Calculated properties

Calculations on the neutral oxygen self-interstitial (Oᵢ) in Rb₄CuSi₂O₇ (P1̄) (28 atoms/cell) with DFT (PBEsol) yield a theoretical E_LUMO − E_HOMO of 0.778 eV.
Calculations on the neutral cadmium self-interstitial (Cdᵢ) in ordered Cd₀.₂Zn₀.₈S (Cm) (30 atoms/cell) with DD-r2SCANH yield a theoretical E_LUMO − E_HOMO of 1.859 eV.
Calculations on a sheet of Ni5SiSe2 with SCAN+rVV10 yield a theoretical E_LUMO − E_HOMO of 0.000 eV.
Calculations on the neutral arsenic vacancy (V(As)) (site 1 of 4) in Ga₃Al₂PAs₄ (P1) (30 atoms/cell) with DFT (PBEsol) yield a theoretical E_LUMO − E_HOMO of 0.000 eV.
With r2SCAN meta-GGA, we obtain for N substituting for O (3-fold site) in InMn2GaO6 (R3) (1 in 24) a theoretical E_LUMO − E_HOMO of 0.039 eV.
Calculations on Re substituting for V in CaV2O6 (C2/m) (25% Re) with HSE06 hybrid DFT (remark: doubtful: the run may have ended in a false, metastable or unconverged electronic or spin state) yield a theoretical E_LUMO − E_HOMO of 0.000 eV.
With DFT (PBEsol), we obtain for a silicon substitutional on tin (Si(Sn)) in Ag₂HgSnS₂Se₂ (Fmm2) (sublattice concentration 1/4) a theoretical E_LUMO − E_HOMO of 0.000 eV.
Calculations on an arsenic substitutional on selenium (As(Se)) (next to 5 Ba and 1 Ca) in ordered Ba₀.₇₅Ca₀.₂₅Se (Cmmm) (sublattice concentration 1/16) with DSH yield a theoretical E_LUMO − E_HOMO of 1.538 eV, a M_tot per cell of 1 μ_B and a highest spin moment of any atom of 0.635 μ_B.